Computed values

FeSb2O6 (space group P42/mnm, #136) | r²SCAN | mass density 6.36 g cm⁻³ | decomposition energy (negative if stable) 16 meV atom⁻¹ | cohesive energy 4.53 eV/atom | D(EF) 0.18 per eV per atom
LaAu11Al (space group C2/m, #12) | r²SCAN | mass density 15.68 g cm⁻³ | decomposition energy (negative if stable) 13 meV atom⁻¹ | cohesive energy 3.78 eV/atom | D(EF) 0.29 per eV per atom
CsNa2BN2 (space group I4/mmm, #139) | r²SCAN | mass density 3.63 g cm⁻³ | decomposition energy (negative if stable) -37 meV atom⁻¹ | cohesive energy 3.74 eV/atom
SrPd (space group Cmcm, #63) | r²SCAN | mass density 5.94 g cm⁻³ | decomposition energy (negative if stable) -13 meV atom⁻¹ | cohesive energy 3.55 eV/atom | D(EF) 0.24 per eV per atom
Bi2FeS4 (space group Pnma) | r²SCAN | mass density 6.24 g cm⁻³ | decomposition energy (negative if stable) 67 meV atom⁻¹ | cohesive energy 3.40 eV/atom
YScSe3 (space group Pnma, #62) | r²SCAN | mass density 5.07 g cm⁻³ | decomposition energy (negative if stable) 22 meV atom⁻¹ | cohesive energy 5.21 eV/atom
CaPtAl (space group Pnma) | r²SCAN | mass density 7.29 g cm⁻³ | decomposition energy (negative if stable) -17 meV atom⁻¹ | cohesive energy 4.82 eV/atom | D(EF) 0.42 per eV per atom
Sr2Au2Sn (space group Immm, #71) | r²SCAN | mass density 8.32 g cm⁻³ | decomposition energy (negative if stable) 14 meV atom⁻¹ | cohesive energy 3.54 eV/atom | D(EF) 0.26 per eV per atom
Ba2LaCu2NbO8 (space group Ima2, #46) | r2SCAN+U | mass density 6.64 g cm⁻³ | decomposition energy (negative if stable) -18 meV atom⁻¹
Y4S5 (space group I4/m, #87) | r2SCAN+rVV10 | mass density 4.14 g cm⁻³ | decomposition energy (negative if stable) 9 meV atom⁻¹ | cohesive energy 6.03 eV/atom | D(EF) 0.31 per eV per atom
GaAl3Sb4 (space group P-43m, #215) | r2SCAN+rVV10 | mass density 4.56 g cm⁻³ | decomposition energy (negative if stable) 3 meV atom⁻¹ | cohesive energy 3.40 eV/atom
Ba5Ce4ZrO15 (space group C2/m, #12) | HSE | mass density 6.37 g cm⁻³ | decomposition energy (negative if stable) 9 meV atom⁻¹